Calculations on SrCaCu2As2 (P-3m1) (+0.75% uniaxial strain along [0001]) with DFT-PBEsol yield a volume of 20.5 Å³/atom. With mBEEF, we obtain for Ti4Se6TeS (P1, no. 1) (remark: doubtful: it includes the strain energy of another functional's geometry) a formation energy of -1.13 eV/atom. Calculations on Ni2InCuSn4 (P-3m1, no. 164) with DFT (r2SCAN) yield a density of 8.097 g/cm³, a mean distance to the nearest neighbour of 2.588 Å, a lattice constant a of 4.204 Å, a lattice constant c of 10.32 Å and a mean distance from the In site to its 8 nearest neighbours of 2.934 Å. Calculations on C3H7PO2 (P-1, no. 2) (at 4 GPa) with PBEsol+D3 yield a calculated smallest direct gap of 3.758 eV.